HSE06 run on GeO2/Ge(001) interface with a nearby oxygen vacancy, 1.9 Å into the amorphous GeO2 from interface 1, total charge +1, reaction: Ge-H-Ge → Ge-Ge + H on a nearby anion (remark: one path at one site in one model; not checked against measurements) finished: forward energy barrier = 1.59 eV
LAK on r2SCAN geometries run on non-crystalline In–Ga–Zn oxide with [In]:[Ga]:[Zn] = 2:1:3, O atom (bonded to 2 In and 2 Zn at 1.88 to 2.16 Å), quenched, defect-free, sample ID 6 (remark: such values missed their lab check; a learned potential made the glass) finished: oxygen-17 quadrupolar coupling C_Q = 0.73 MHz
HSE06 on r2SCAN geometries run on non-crystalline In–Ga–Zn oxide with [In]:[Ga]:[Zn] = 4:1:1, Ga atom (bonded to 4 O; 3.73 Å from the defect) at an O vacancy (charge +2; the missing O was bonded to 2 In and 1 Ga; nearest metals In at 2.0 Å, Ga at 2.1 Å, In at 2.7 Å, Zn at 3.1 Å and Ga at 3.1 Å) (remark: such values missed their lab check; a learned potential made the glass) finished: ⁷¹Ga QCC (C_Q) = -17.4 MHz
ωB97X-D3(BJ) run on insertion reaction BBr3 + SiHCl → BBr2SiHBrCl in the gas phase finished: distance between the B and Br atoms of the reacting bond in the first reactant = 1.89 Å, Mayer bond order (MBO) of the reactive B–Br bond in the first reactant = 1.38, Hirshfeld atomic charge on boron in reactant 1 = 0.09 e